Calculated properties

TiMo2B6 in R-3m, no. 166 / r2SCAN meta-GGA / volume 9 Å³/atom
Cr2GeO4F2 in P4_2/mnm, no. 136 / DFT (PBE) / formation energy -2.0 eV/atom
CsAuCl2 in Pa-3, no. 205 / r2SCAN meta-GGA / net magnetic moment 0.0 μB/atom
LaFeNi8Zn4 in I4/mcm, no. 140 / r2SCAN meta-GGA / density 8.28 g/cm³ / cohesive energy 3.92 eV/atom / states at Fermi level 0.668 per eV per atom
KBaMgF5 in P4/nmm, no. 129 / r²SCAN+rVV10 / formation energy -3.8 eV/atom
La3Al in Pmmn, no. 59 / r2SCAN meta-GGA / net magnetic moment 0.0 μB/atom
PmAu5Zn in I-4m2, no. 119 / r2SCAN meta-GGA (remark: 4f moments left out) / net magnetic moment 0.0 μB/atom
NbHSe2 in R3m, no. 160, spin polarisation off / r²SCAN+rVV10 / computed band gap 1.6 eV